Calculated properties

gas-phase ligand exchange Ru(C2H5)Cp(CO)2 + Al(CH3)3 → Ru(CH3)Cp(CO)2 + Al(C2H5)(CH3)2; transition-state theory with Eckart tunneling on r²SCAN-D4//ωB97X-D3(BJ) (remark: not checked against measurements; a lower saddle may exist); log₁₀[k∞(100 °C)/(cm³ molec⁻¹ s⁻¹)]: -34.1; log₁₀[k∞(200 °C)/(cm³ molec⁻¹ s⁻¹)]: -30.3; log₁₀[k∞(300 °C)/(cm³ molec⁻¹ s⁻¹)]: -27.8; log₁₀[k∞(400 °C)/(cm³ molec⁻¹ s⁻¹)]: -26.0
gas-phase reaction BiCl3 → BiCl2 + Cl; a collision-limit estimate on PBE0-D3(BJ) (remark: not checked against measurements); log10 of an upper bound on the high-pressure rate constant in s⁻¹ at 200 °C: -16.2; log10 of an upper bound on the high-pressure rate constant in s⁻¹ at 300 °C: -10.4; log10 of an upper bound on the high-pressure rate constant in s⁻¹ at 400 °C: -6.3
ZrHfO4 in Pc, iron substitutional on hafnium (Fe_Hf), polar orthorhombic phase, Hf and Zr in alternate (001) planes, charge 0, spin 3, about C1 symmetry, nucleus: Zr with 7 O at 2.02 to 2.29 Å, 3.69 Å from the atom with the most spin; DD-PBE0 on HSE06 geometries (remark: hardly checked against measurements for such a metal; a lower, rearranged state exists; the isotropic part is numerically unsure by about 3 MHz; the isotropic part lacks core polarization); a_iso(⁹¹Zr): -1.54 MHz
amorphous In-Ga-Zn oxide (In:Ga:Zn = 4:2:3), O atom (neighbours Zn at 1.91 Å (which has 4 O), Zn at 1.97 Å (4 O), In at 2.15 Å (5 O), In at 2.36 Å (6 O); 2.5 Å from the defect) at an O vacancy holding one H (charge 0; as H on metal; the missing O was bonded to 1 In, 1 Ga and 2 Zn; nearest metals In at 1.7 Å, In at 2.2 Å, In at 2.3 Å, Zn at 2.9 Å and Ga at 3.4 Å); r2SCAN meta-GGA (remark: a learned potential made the glass; this form is never the stable one in HSE06); Ns↑ − Ns↓ in the atom's PAW sphere: 0.003 electrons; np↑ − np↓ within the atomic PAW sphere: 0.041 electrons
ZrO2:Sr (Pca2₁, 6.25% cation-site substitution, 3.12% of O sites vacant for charge balance), 0 GPa, Zr30Sr2O62 quasirandom supercell, single configuration; r2SCAN meta-GGA (remark: not checked against measurements); a-axis lattice constant: 5.310 Å; lattice constant b: 5.079 Å; c lattice parameter: 5.149 Å
the aqueous cleavage of the Si-N bond of Si(NH2)2F-NHSiH3 (a cluster model of silicon nitride) by H3PO4, 1 further explicit water, etchant at 1 mol/L, associative path; r²SCAN-D4/SMD//B3LYP-D4 (remark: this method missed its lab check); free energy of the pre-reaction complex with respect to the isolated reactants at 25 °C: -2.9 kJ mol⁻¹; Gibbs energy of activation Δ‡G for TS1 measured from the isolated reactants (formation of the Si-O bond, 25 °C): 2.1 kJ mol⁻¹; Gibbs free energy of the first intermediate (adduct) relative to the separated reactants at 25 °C: -48.1 kJ mol⁻¹; ΔG(TS2, 2 H transfers) vs. separated reactants at 25 °C: -40.7 kJ mol⁻¹; free energy of intermediate 2 (an adduct) with respect to the isolated reactants at 25 °C: -76.8 kJ mol⁻¹; Gibbs energy ΔG of transition state 3 (silicon–oxygen bond formation) at 25 °C with respect to the reactants at infinite separation: -45.8 kJ mol⁻¹
MoSi2 in I4/mmm, C11b structure, in shear on (011) along [100], other stresses relaxed; r2SCAN meta-GGA; d(Mo–Si) of the most stretched bond at shear strain γ = 0%: 2.605 Å; d(Mo–Si) of the most stretched bond at shear strain γ = 1.4%: 2.622 Å; d(Mo–Si) of the most stretched bond at shear strain γ = 3.5%: 2.649 Å; d(Mo–Si) of the most stretched bond at shear strain γ = 7%: 2.698 Å; d(Mo–Si) of the most stretched bond at shear strain γ = 10.5%: 2.756 Å; d(Mo–Si) of the most stretched bond at shear strain γ = 14%: 2.824 Å
silanol-terminated SiO2 (α-cristobalite, (101) face) with 4.9 single ≡Si–OH sites per nm², C atom (in C4H13N2Zr; bonded to 3 H and N; C-N 1.44 Å) of the adsorbed product of the step O-Zr(NMe2)3* → O-ZrH(NMe2)2* + MeN=CH2 (earlier: Zr(NMe2)4 binds at O-H and loses NMe2 as HNMe2), θ = 0.61 nm⁻²; r²SCAN ΔSCF on r²SCAN+rVV10 geometries (remark: not checked against measurements; the product may have lower forms); core-level shift (CLS) of C 1s relative to C with 3 H and one N as bonded neighbours in the isolated Zr(NMe2)4 molecule: 0.46 eV; C 1s core-level shift in the initial-state approximation, referenced to C with 3 H and one N as bonded neighbors in gaseous Zr[N(CH3)2]4: 0.98 eV; final-state (screening) part of the C 1s shift (relative to C bonded to 3 H and N in gaseous Zr(NMe2)4): -0.52 eV
a-SiO2-coated a-InGaZnO4 (model structure 2), model's only In atom bonded to four O in the amorphous InGaZnO4 in a stack; PBEsol on HSE06 geometries (remark: atoms' shifts narrowly missed their lab check; one small model of the interface); initial-state contribution to the In 3d binding-energy shift, measured from the mean line inside amorphous InGaZnO4: 0.21 eV
perovskite-phase CdZrO3, SG R3c, σij = 0; r²SCAN+rVV10 (remark: not checked against measurements); effective CN of Zr atoms: 5.9; maximum deviation of zirconium from its ideal crystallographic position: 0.18 Å; maximum deviation of oxygen from its ideal crystallographic position: 0.63 Å
a free-standing (001) film of 6 cation layers cut from polar orthorhombic (Pca21) ZrO2, polar axis c, with 4 H2O taken up on each face and 1 × (H⁺ taken off on the positive face and H⁺ added on the negative face) per 27 Å² cell; PBEsol on r²SCAN+rVV10 geometries (remark: not checked against measurements; some molecules are loosely bound and turn easily; sensitive to the arrangement of H); electron potential energy in vacuum outside the positive polar surface minus that outside the negative one: -0.23 eV
gas-phase dissociative ionization e⁻ + MoMe6 → MoMe5⁺ (rearranged) + CH3 + 2 e⁻; B2GP-PLYP-D3(BJ)//ωB97X-D3(BJ) (remark: not checked against measurements); thermodynamic energy threshold E_thr at 0 K: 7.68 eV